Simulation summary

With TASK, we obtain for an O vacancy near the interface of amorphous ZrO2 on amorphous Al2O3 (1.9 Å into the amorphous Al2O3 from interface 1) (remark: one site in one model; shallow levels aren't counted; includes a wider rearrangement of the stack; a lower structure may be missing) a thermodynamically stable charge state with EF at the valence band maximum of amorphous ZrO2 of 2 e and an equilibrium defect charge in the n-type limit, EF = EC of amorphous ZrO2 of 0.00 e. With PBEsol (partly with r2SCAN force constants) + T-matrix and Boltzmann transport, we obtain for a C-for-Al substitution (C_Al) in alpha-Al2O3 [R-3c, #167] (charge state -1, free-carrier scattering neglected, defect concentration 1 × 10²⁰ cm⁻³) (remark: the same calculation in r2SCAN missed its lab check on dopants that give free carriers) an average phonon-defect scattering rate at 2 THz due to the mass difference only of 0.024 ns⁻¹, an average phonon-defect scattering rate at 3 THz due to the mass difference only of 0.12 ns⁻¹, an average phonon-defect scattering rate at 4 THz due to the mass difference only of 0.40 ns⁻¹, an average phonon-defect scattering rate at 6 THz due to the mass difference only of 2.5 ns⁻¹, an average phonon-defect scattering rate at 8 THz due to the mass difference only of 12 ns⁻¹ and an average phonon-defect scattering rate at 12 THz due to the mass difference only of 20 ns⁻¹. With HSE06 ΔSCF on r2SCAN geometries, we obtain for a Ga atom (with a share of the trapped electrons; neighbours O at 1.87, 1.94 and 1.98 Å; nearest metal Ga at 2.43 Å; 1.41 Å from the defect) at an O vacancy (charge 0; the missing O was bonded to 3 Ga; nearest metals Ga at 1.4 Å, Ga at 1.6 Å, Ga at 2.3 Å, Ga at 3.1 Å and Ga at 3.6 Å) in amorphous Ga2O3 (remark: not checked against measurements; a learned potential made the glass) a Ga 2p XPS binding energy shift vs. the mean over Ga atoms in the defect-free film of -0.03 eV. Calculations on the etch step (*Si)3CH + OH(g) → (*Si)3C• + H2O(g) (OH• taking H) on monolayer-H-covered 4H-SiC(000-1), one H per top-layer C atom (0.98 nm² surface cell) with RPBE//r2SCAN+rVV10 (remark: not checked against measurements; on the hexagonally stacked one of this polytype's two terraces; the gas has taken charge in one state, which semilocal DFT tends to put too low) yield an adsorption energy of the unreacted molecule (negative = exothermic) of -0.48 eV. Calculations on an O atom (bonded to 2 Ga and 1 Zn; 3.71 Å from the defect) at an O vacancy holding one H (charge -1; as H on metal; the missing O was bonded to 2 Ga and 1 Zn; nearest metals Ga at 1.2 Å, Ga at 1.7 Å, Zn at 2.7 Å, Ga at 3.5 Å and Zn at 3.6 Å) in amorphous Ga-Zn-O with Ga:Zn = 1:1 with DFT-r2SCAN (remark: not checked against measurements; a learned potential made the glass; metals trap two of the electrons; without the cell's charged background, about 0.2 eV higher per unit of positive charge; with the core hole its sign may differ) yield an initial-state oxygen 1s core-electron binding energy minus its mean value in the film without defects of -0.11 eV and a ΔEB(O 1s, initial state) with respect to the same site in the defect-free cell of 0.17 eV. With DFT-r2SCAN, we obtain for a-Sn-Zn-O (Sn:Zn = 1:2) containing an H_i defect (charge state -1, H bonded to Zn (1.69 Å) and Sn (1.91 Å), closest O 2.37 Å away from H) (remark: a learned potential made the glass; this method's wavenumbers just missed their lab check) a highest-frequency H vibrational mode (harmonic) of 1495 cm⁻¹ and a Bader charge of H of -0.44 e. With DFT-r2SCAN, we obtain for the C-Sn pair (C_P–Sn_In) in zinc-blende InP (charge state 0) (remark: such values missed their lab check, which had only other elements; one k-point can split like atoms by about 0.3 eV) an average change in indium 3d binding energy from its perfect-crystal value for 3 atoms 2.8 Å from the defect center (initial-state approximation) of -0.08 eV, an average change in phosphorus 2p binding energy from its perfect-crystal value for 3 atoms 3.2 Å from the defect center (initial-state approximation) of 0.29 eV, an average change in phosphorus 2p binding energy from its perfect-crystal value for 6 atoms 4.3 Å from the defect center (initial-state approximation) of -0.06 eV, an average change in phosphorus 2p binding energy from its perfect-crystal value for 2 atoms 5.1 Å from the defect center (initial-state approximation) of -0.07 eV, an average change in indium 3d binding energy from its perfect-crystal value for 3 atoms 5.3 Å from the defect center (initial-state approximation) of 0.14 eV and an average change in indium 3d binding energy from its perfect-crystal value for 2 atoms 5.9 Å from the defect center (initial-state approximation) of -0.09 eV. Calculations on an In atom (bonded to 5 O; to 6 O without the defect; 2.48 Å from the defect) at an O vacancy holding one H (charge -1; as H on metal; the missing O was bonded to 3 In; nearest metals In at 1.7 Å, In at 2.3 Å, In at 2.5 Å, In at 3.0 Å and In at 3.0 Å) in amorphous In-Zn-O with In:Zn = 2:1 with DFT-r2SCAN (remark: such values missed their lab check, which had only other elements; a learned potential made the glass; the structure isn't a minimum in HSE06; it may ionize in a larger cell; metals trap two of the electrons, and in HSE06 such forms are almost never as stable as charge +1) yield a ¹¹⁵In NMR quadrupolar coupling parameter C_Q of -302 MHz and an asymmetry ηQ of the quadrupole coupling tensor of 0.80.